DFT results

Crystal & Symmetry & Method & Result \\
\hline
MgGa$_2$Se$_3$Te & P1, #1 & PET-OMat-S (machine-learned potential) & mean atomic volume 28 A^3/atom \\
Al4BSb5 & R3m & WC & electronic DOS in a window of about ±0.2 eV centered on the Fermi energy 0.035 states/eV per atom \\